Calculated properties

Formula  Symmetry  Case  Functional  Calculated minimum direct band gap [eV]
ZrTi2SnS8  Pm  ultrathin sheet, layer number N = 1  PBE+D3(BJ)  0.539